First-principles data

formula  system  method  remark  result
gaseous MoSF3  name: trifluorosulfidomolybdenum  G0W0@ωB97X-D3(BJ)//ωB97X-D3(BJ)  not checked against measurements  binding energy of occupied level 13 counted down from the HOMO, degenerate levels counted once 36.4 eV
gaseous Ir(allyl)(CO)3  name: (allyl)tricarbonyliridium  G0W0@ωB97X-D3(BJ)//ωB97X-D3(BJ)  not checked against measurements  binding energy of occupied level 13 counted down from the HOMO, degenerate levels counted once 16.6 eV; binding energy of occupied level 14 counted down from the HOMO, degenerate levels counted once 16.8 eV; binding energy of occupied level 15 counted down from the HOMO, degenerate levels counted once 18.9 eV; binding energy of occupied level 16 counted down from the HOMO, degenerate levels counted once 18.9 eV; binding energy of occupied level 17 counted down from the HOMO, degenerate levels counted once 18.9 eV; binding energy of occupied level 18 counted down from the HOMO, degenerate levels counted once 19.3 eV
gaseous Mo(O)EtCl  name: chloro(ethyl)oxomolybdenum  G0W0@ωB97X-D3(BJ)//ωB97X-D3(BJ)  not checked against measurements; a ground state's spin is unsure  binding energy of occupied level 13 counted down from the HOMO, degenerate levels counted once 21.0 eV; binding energy of occupied level 14 counted down from the HOMO, degenerate levels counted once 24.3 eV; binding energy of occupied level 15 counted down from the HOMO, degenerate levels counted once 25.3 eV; binding energy of occupied level 16 counted down from the HOMO, degenerate levels counted once 27.9 eV
gaseous Si(NEt2)  name: (diethylamido)silicon  G0W0@ωB97X-D3(BJ)//ωB97X-D3(BJ)  not checked against measurements  binding energy of occupied level 13 counted down from the HOMO, degenerate levels counted once 16.4 eV; binding energy of occupied level 14 counted down from the HOMO, degenerate levels counted once 17.3 eV; binding energy of occupied level 15 counted down from the HOMO, degenerate levels counted once 19.4 eV; binding energy of occupied level 16 counted down from the HOMO, degenerate levels counted once 21.2 eV; binding energy of occupied level 17 counted down from the HOMO, degenerate levels counted once 23.4 eV; binding energy of occupied level 18 counted down from the HOMO, degenerate levels counted once 24.5 eV
gaseous MnOCl  name: chlorooxomanganese  G0W0@ωB97X-D3(BJ)//ωB97X-D3(BJ)  not checked against measurements; spin-contaminated  binding energy of occupied level 13 counted down from the HOMO, degenerate levels counted once 14.9 eV; binding energy of occupied level 14 counted down from the HOMO, degenerate levels counted once 24.3 eV; binding energy of occupied level 15 counted down from the HOMO, degenerate levels counted once 27.9 eV; binding energy of occupied level 16 counted down from the HOMO, degenerate levels counted once 29.7 eV
gaseous GeF4(SMe2)  name: (dimethyl sulfide)tetrafluorogermanium  G0W0@ωB97X-D3(BJ)//ωB97X-D3(BJ)  -  binding energy of occupied level 13 counted down from the HOMO, degenerate levels counted once 17.0 eV; binding energy of occupied level 14 counted down from the HOMO, degenerate levels counted once 17.2 eV; binding energy of occupied level 15 counted down from the HOMO, degenerate levels counted once 19.7 eV
gaseous SiPh(OMe)2  name: dimethoxo(phenyl)silicon  G0W0@ωB97X-D3(BJ)//ωB97X-D3(BJ)  not checked against measurements  binding energy of occupied level 13 counted down from the HOMO, degenerate levels counted once 12.6 eV; binding energy of occupied level 14 counted down from the HOMO, degenerate levels counted once 12.6 eV; binding energy of occupied level 15 counted down from the HOMO, degenerate levels counted once 13.7 eV; binding energy of occupied level 16 counted down from the HOMO, degenerate levels counted once 14.3 eV; binding energy of occupied level 17 counted down from the HOMO, degenerate levels counted once 14.9 eV; binding energy of occupied level 18 counted down from the HOMO, degenerate levels counted once 15.4 eV
gaseous Si(NSi2H6)  name: (disilylamido)silicon  G0W0@ωB97X-D3(BJ)//ωB97X-D3(BJ)  not checked against measurements  binding energy of occupied level 13 counted down from the HOMO, degenerate levels counted once 26.2 eV
gaseous CoCp(CO)(PH3)  name: carbonyl(cyclopentadienyl)(phosphine)cobalt  G0W0@ωB97X-D3(BJ)//ωB97X-D3(BJ)  not checked against measurements  binding energy of occupied level 13 counted down from the HOMO, degenerate levels counted once 15.0 eV; binding energy of occupied level 14 counted down from the HOMO, degenerate levels counted once 17.5 eV; binding energy of occupied level 15 counted down from the HOMO, degenerate levels counted once 18.0 eV; binding energy of occupied level 16 counted down from the HOMO, degenerate levels counted once 18.1 eV; binding energy of occupied level 17 counted down from the HOMO, degenerate levels counted once 21.4 eV; binding energy of occupied level 18 counted down from the HOMO, degenerate levels counted once 22.5 eV
gaseous SiF3O  name: trifluorosiloxy radical  G0W0@ωB97X-D3(BJ)//ωB97X-D3(BJ)  not checked against measurements  binding energy of occupied level 13 counted down from the HOMO, degenerate levels counted once 33.0 eV; binding energy of occupied level 14 counted down from the HOMO, degenerate levels counted once 38.5 eV; binding energy of occupied level 15 counted down from the HOMO, degenerate levels counted once 39.4 eV
gaseous Pt(allyl)2  name: bis(allyl)platinum  G0W0@ωB97X-D3(BJ)//ωB97X-D3(BJ)  not checked against measurements  binding energy of occupied level 13 counted down from the HOMO, degenerate levels counted once 18.6 eV; binding energy of occupied level 14 counted down from the HOMO, degenerate levels counted once 21.7 eV; binding energy of occupied level 15 counted down from the HOMO, degenerate levels counted once 25.3 eV
gaseous InMe(OiPr)  name: isopropoxo(methyl)indium  G0W0@ωB97X-D3(BJ)//ωB97X-D3(BJ)  not checked against measurements  binding energy of occupied level 13 counted down from the HOMO, degenerate levels counted once 15.7 eV; binding energy of occupied level 14 counted down from the HOMO, degenerate levels counted once 18.7 eV; binding energy of occupied level 15 counted down from the HOMO, degenerate levels counted once 21.7 eV; binding energy of occupied level 16 counted down from the HOMO, degenerate levels counted once 22.2 eV; binding energy of occupied level 17 counted down from the HOMO, degenerate levels counted once 23.6 eV; binding energy of occupied level 18 counted down from the HOMO, degenerate levels counted once 24.2 eV